Simulation summary

r2SCAN gives BiSbV₂O₈ (#3) (+4.5% biaxial strain in the (100) plane) a longest V bond length in the first coordination shell of 1.752 Å.

r2SCAN predicts that AlV₂ (#63) (+1% biaxial strain in the (010) plane) has a longest V bond length in the first coordination shell of 3.128 Å and a lattice strain Δd/d_0 of the (010) planes of -1.321 %.